| Crystal | System | Theory | Interatomic distance of the newly created B-Si bond in the reaction product [Å] |
|---|---|---|---|
| otherwise hydrogen-covered silicon (001)-(2×1) surface with SB steps in the nonrebonded configuration | reaction B2H6(g) → BH3* + BH3(g) (dissociative adsorption) at two neighbouring atoms of a step's edge (bare Si and bare Si), 4.73 nm² cell | r²SCAN+rVV10 | 2.06 |